Calculated properties

With r2SCAN+rVV10, we obtain for the etch step (*Si)2(*SiF)SiF + HF(g) → (*Si)(*SiF)SiF2 + *SiH (HF breaking the Si-Si back bond; doped with As; As in place of a subsurface Si, two bonds from the site) on Si(100)-(2×1), with one F on each dimer atom (1.18 nm² cell) (remark: a state is metallic, and so sensitive to the k-mesh) a zero-point correction to the activation barrier (from the adsorbed state) of -0.10 eV, a zero-point correction to the transition-state energy (relative to the separated reactants) of -0.05 eV and a zero-point correction to the adsorption energy before reaction of 0.05 eV.
With r2SCAN+rVV10, we obtain for the reaction O-H* + SiH2(NHtBu)2 → O-SiH(NHtBu)2* + H2 (first ligand exchange) on amorphous SiO2 with 4.1 × 10¹⁴ OH groups/cm² (calculated in a cell of 1.45 square nanometers) (remark: one patch of a glass that a learned potential made) a zero-point correction to the activation barrier (from the adsorbed state) of -0.09 eV, a zero-point correction to the transition-state energy (relative to the separated reactants) of -0.06 eV, a zero-point correction to the adsorption energy before reaction of 0.03 eV and a zero-point correction to the reaction energy (from the separated reactants to the separated products) of -0.20 eV.